Computed values

* Gd- and Nb-codoped o-ZrO2 (Pca2₁), Gd at 6.25% and Nb at 6.25% of the cation sublattice, fully relaxed Zr28Gd2Nb2O64 supercell, one special quasi-random structure: HSE (remark: not checked against measurements; 4f levels left out) calculated E_g (counting any defect levels) 4.78 eV
* 3C-SiC [F-43m], vacancy of C next to a vacancy of Si, 3C polytype, charge 0, spin 1, about C3v symmetry, nucleus: Si with 4 C at 1.88 to 1.89 Å, 4.72 Å from the atom with the most spin, mean of 3 alike: DD-PBE0 on HSE06 geometries site spin magnetisation (Voronoi-cell integration) -0.001 electrons
* InGaZnO4 quenched into the amorphous state at 270 K ps⁻¹, Ga atom (neighbours O at 1.81, 1.84 and 1.94 Å; H at 1.54 Å; nearest metal In at 2.94 Å; 1.54 Å from the defect) at an O vacancy holding one H (charge -1; as H on metal; the missing O was bonded to 2 In and 1 Ga; nearest metals In at 1.8 Å, Ga at 2.1 Å, In at 2.4 Å, In at 3.5 Å and Ga at 3.5 Å): LAK ΔSCF on r2SCAN geometries (remark: not checked against measurements; a learned potential made the glass; it may ionize in a larger cell; metals trap two of the electrons, and in HSE06 such forms are almost never as stable as charge +1; without the cell's charged background, about 0.2 eV higher per unit of positive charge) Ga 2p BE shift vs. mean Ga BE of the defect-free film -0.35 eV
* alpha-quartz germanium(IV) oxide [P3_121], B-for-Ge substitution (B_Ge), charge +1, spin 1, about C1 symmetry, nucleus: O with 1 B at 1.48 Å and 1 Ge at 1.83 Å, 2.4 Å from the atom with the most spin: DD-PBE0 on HSE06 geometries (remark: a lower, rearranged state exists) isotropic ¹⁷O HFCC -27.2 MHz, b(¹⁷O) in A∥ = a + 2b -48.6 MHz, C_Q(¹⁷O) 9.22 MHz, site spin magnetisation (Voronoi-cell integration) 0.611 electrons
* hydroxylated α-Al2O3(0001) surface with 15.3 bridging OH groups per nm², band of the bend of OH bonded to two Al and Hf (the higher in wavenumber of 2 such; one mode per cell) at the reacting site after the step O-H* + HfI4 → O-HfI3* + HI, cell area 1.4 nm²: r2SCAN+rVV10 (remark: not checked against measurements; the product may have lower forms) IR band intensity per simulation cell (electric field along the surface normal) 77 km/mol
* Si2H6 adsorbed on Mo(110) precovered with 7.1 F per nm², 1.12 nm² cell: rev-vdW-DF2 (remark: the layer rearranges into a higher form than its reference, and a lower one may exist; an adsorbate has partly split; an adsorbed state may be short-lived; it may split as it lands) net QTAIM charge on the adsorbate -0.58 e, adsorption-induced work function change -0.29 eV, maximum harmonic vibrational wavenumber of the adsorbate 2151 cm⁻¹
* Ba replacing Al at the 180° (10-10) DW in wurtzite-phase AlN, zigzag inversion domain boundary (IDB*), charge state q = -1, one defect per 93 Å² of wall: PBEsol on r2SCAN+rVV10 geometries (remark: not checked against measurements; uncorrected for its images' field, which can attract the wall) absolute domain-to-domain energy difference of the defect 0.000 eV
* aqueous cleavage of the Hf-O bond of Hf(OH)3-OAl(OH)2(H2O) (a cluster model of doped or mixed HfO2) by HCl, explicit solvation by 3 extra waters, 1 molar etchant in preassociated form, bond from metal to entering group formed first: LC-ωPBE-D3(BJ)/SMD//B3LYP-D4 (remark: this method missed its lab check; the change with temperature is unreliable; the metal has fewer neighbors than in many solids, so may react far more easily than its film; the metal may hold too few waters; ωB97M-V's barriers on metals are below measured ones; forms with a further bridge, which can be much lower, were left out) log10 of the Eyring rate constant per bond (s⁻¹) at 80 °C and 1 M preassociated etchant 3.6